Calculated properties

1. CdHgZn2S4 (P3m1), (11-20) surface, 5.9 Å film: HSE06@PBE theoretical band-gap energy 3.0 eV